Computed values

Task: estimate the DFT-PBEsol result for SrLaTeSe in #160.
Answer: Debye temperature derived from elastic moduli 235.3 K

Q: What does PET-MAD-S 1.6 (machine-learned potential) give for TiPdSi in P-62m (remark: without LO-TO splitting)?
A: The top zone-centre optical mode is 386 cm⁻¹.